MoRuN₂ (space group P6₃/mmc) | PET-OMat-S (machine-learned potential) (remark: without LO-TO splitting) | top zone-centre optical mode 554 cm⁻¹
MnPdTe₂ (space group P3̄m1) | DFT (PBEsol) (remark: without LO-TO splitting) | top zone-centre optical mode 183 cm⁻¹
CuGaSeTe (space group Cc) | DFT (PBEsol) (remark: without LO-TO splitting) | top zone-centre optical mode 239 cm⁻¹
TiAlO₃ (space group R3c) | DFT (PBEsol) (remark: without LO-TO splitting) | top zone-centre optical mode 654 cm⁻¹
Sb2S2BrI (space group Pmn21) | PBE+D3(BJ) (remark: without LO-TO splitting) | top zone-centre optical mode 313 cm⁻¹
W₆C₅ (space group C2/m) | MACE-MPA-0 (machine-learned potential) (remark: without LO-TO splitting) | top zone-centre optical mode 641 cm⁻¹
TaVN (space group P4/nmm) | PET-OMat-S (machine-learned potential) (remark: without LO-TO splitting) | top zone-centre optical mode 556 cm⁻¹
TiPd₂Ag (space group Pmmn) | MACE-MPA-0 (machine-learned potential) (remark: without LO-TO splitting) | top zone-centre optical mode 216 cm⁻¹